First-principles data

tetragonal Sr2In (I4/mmm, #139) was studied in PET-MAD-S 1.6 (machine-learned potential), where its atomic volume equals 41.1 A^3/atom.
cubic LaCaAuAg (F-43m, #216) was studied in HISS, where its atomic volume equals 26.4 A^3/atom.